When Ta3S2 (space group I4/mmm) is calculated with r2SCAN, the N(E) within ~0.4 eV of EF is 0.503 states/eV per atom.

We ran PBEsol on VRhIn (space group P4/nmm) (remark: doubtful) and found that its N(E) within ~0.4 eV of EF is 0.759 states/eV per atom.

When LuCoC (space group P42/mmc, #131) is calculated with rev-vdW-DF2, the N(E) within ~0.4 eV of EF is 0.665 states/eV per atom, the spin polarisation in the vicinity of the Fermi level is -21.15 % and the largest on-site spin moment is 0.393 Bohr magnetons.

When Pt4S3Se5 (space group P3m1) (+2% biaxial strain in the (0001) plane) is calculated with rVV10, the N(E) within ~0.4 eV of EF is 0.280 states/eV per atom, the strain energy Es is 8.522 meV atom⁻¹ and the average in-plane stress (tensile positive) is 3.257 GPa.

We ran PBEsol on Ir2AgAuSn8 (space group I4/mmm) and found that its N(E) within ~0.4 eV of EF is 0.431 states/eV per atom, its ω_max(Γ) of the simulation cell is 169.7 cm⁻¹ and its ΔH_mix relative to IrAuSn4 (P4/mmm) and IrAgSn4 (P4/mmm) is 0.507 meV atom⁻¹.

When Pt2Pd2CoNi3 (space group C2/m, #12) is calculated with r2SCAN, the N(E) within ~0.4 eV of EF is 0.952 states/eV per atom, the spin polarisation in the vicinity of the Fermi level is -65.91 %, the ω_max(Γ) of the simulation cell is 265.2 cm⁻¹ and the largest on-site spin moment is 2.261 Bohr magnetons.

We ran PBEsol on β-brass (ZnCu) and found that its N(E) within ~0.4 eV of EF is 0.240 states/eV per atom and its ω_max(Γ) of the simulation cell is 236.1 cm⁻¹.

We ran r2SCAN on L10 IrMn and found that its N(E) within ~0.4 eV of EF is 1.111 states/eV per atom and its largest on-site spin moment is 3.437 Bohr magnetons.

We ran PBEsol on C15 TaCo2 and found that its N(E) within ~0.4 eV of EF is 1.396 states/eV per atom, its spin polarisation in the vicinity of the Fermi level is -10.49 % and its largest on-site spin moment is 0.308 Bohr magnetons.

We ran EV93 on Fe2ZnGaAl2 (space group Amm2, #38) and found that its N(E) within ~0.4 eV of EF is 0.742 states/eV per atom.

We ran PBEsol on Al2InP3 (space group P6322, #182) ((10-10) plane strained biaxially by -3.6%) and found that its N(E) within ~0.4 eV of EF is 0.254 states/eV per atom, its strain energy Es is 21.66 meV atom⁻¹ and its average in-plane stress (tensile positive) is -6.070 GPa.

We ran r2SCAN on Mn2FeOsSi8 (space group I4/mmm, #139) and found that its N(E) within ~0.4 eV of EF is 0.394 states/eV per atom and its ω_max(Γ) of the simulation cell is 551.3 cm⁻¹.

When Ir3WO8 (space group Immm, #71) is calculated with r2SCAN, the N(E) within ~0.4 eV of EF is 0.349 states/eV per atom, the spin polarisation in the vicinity of the Fermi level is 24.06 % and the largest on-site spin moment is 0.358 Bohr magnetons.

We ran PBEsol+SOC on MnCo2Ni2 (space group C2/m, #12) and found that its N(E) within ~0.4 eV of EF is 1.555 states/eV per atom, its largest on-site spin moment is 2.221 Bohr magnetons and its largest single-atom μ_orb (magnitude) is 0.058 Bohr magnetons.

When LaRuCoB2 (space group I-4m2, #119) is calculated with optPBE-vdW, the N(E) within ~0.4 eV of EF is 0.490 states/eV per atom.

We ran LDA on RuPt2 (space group Cmcm) and found that its N(E) within ~0.4 eV of EF is 1.465 states/eV per atom.

When CaSn2 (space group P21/m, #11) is calculated with BEEF-vdW, the N(E) within ~0.4 eV of EF is 0.584 states/eV per atom.

We ran PBEsol on Zr2Co3Al (space group R-3m, #166) and found that its N(E) within ~0.4 eV of EF is 1.042 states/eV per atom.

We ran HISS on Cu3PtCd8 (space group Pm-3m) and found that its N(E) within ~0.4 eV of EF is 0.346 states/eV per atom, its ω_max(Γ) of the simulation cell is 163.0 cm⁻¹ and its ΔH_mix relative to PtCd2 (Fm-3m) and CuCd2 (Fm-3m) is 6.787 meV atom⁻¹.

We ran LDA on Ca2CoNi2 (space group C2/m, #12) (remark: not the ground state) and found that its N(E) within ~0.4 eV of EF is 1.151 states/eV per atom and its largest on-site spin moment is 0.597 Bohr magnetons.

We ran LDA on Ge2MoSiO6 (space group R3) and found that its N(E) within ~0.4 eV of EF is 0.347 states/eV per atom, its spin polarisation in the vicinity of the Fermi level is 82.38 % and its largest on-site spin moment is 1.520 Bohr magnetons.

We ran rVV10 on Ta2V2WCr (space group P4mm) and found that its N(E) within ~0.4 eV of EF is 1.079 states/eV per atom.

When W2ZnO4 (space group Fd-3m, #227) is calculated with MS-B86bl, the N(E) within ~0.4 eV of EF is 0.393 states/eV per atom.

We ran HSE06 on SrGaB2S2O4 (space group P-1, #2) and found that its N(E) within ~0.4 eV of EF is 0.066 states/eV per atom.